{"formula": "cubic C (carbon)", "sg": "Fd-3m, cubic", "case": "Ge–vacancy pair, charge 0, spin 1, about D3d symmetry, nucleus: C with 4 C at 1.53 to 1.55 Å, 2.44 Å from the atom with the most spin, mean of 12 alike", "xc": "PBEsol on HSE06 geometries", "¹³C Fermi contact term a [MHz]": 3.91, "¹³C anisotropic hyperfine parameter b (A∥ = a + 2b) [MHz]": 1.25, "local spin population from Voronoi analysis [electrons]": 0.017}
{"formula": "4H-silicon carbide", "case": "P on the Si site paired with Be on the Si site, 4H polytype, charge 0, spin 1/2, on the hexagonal site of Si and the quasi-cubic site of Si, about C1 symmetry, nucleus: C with 4 Si at 1.89 to 1.90 Å, 2.96 Å from the atom with the most spin", "xc": "r2SCAN on HSE06 geometries", "remark": "in a test radical the isotropic part was over 25% off the all-electron value", "¹³C Fermi contact term a [MHz]": 16.4, "¹³C anisotropic hyperfine parameter b (A∥ = a + 2b) [MHz]": 7.28}